## ferroelectric LiNbO3, aluminum-on-lithium substitution (Al_Li)
DD-RSH-CAM results
remark: further charges may be stable
emission FWHM at 300 K for hole capture in charge state +1: 0.69 eV

## Sr6SnO8 in Fm-3m, nitrogen-on-oxygen substitution (N_O), Wyckoff 24e, x = 0.21, y = 0, z = 0
r²SCAN with HSE06 band edges results
remark: further charges may be stable
emission FWHM at 300 K for hole capture in charge state -1: 0.58 eV